Calculated properties

rVV10 predicts that a (11$\bar{2}$0) slab of LaYO$_2$ (R$\bar{3}$m) (13.4 Å film) has a work function of 2.63 eV.